Compound, Symmetry, Theory, L* value, Color coordinate a*, Color parameter b*, "CIE 1976 a,b chroma"
Ag5AuZn4, C2/m, r²SCAN, 90, 0.00, 1, 1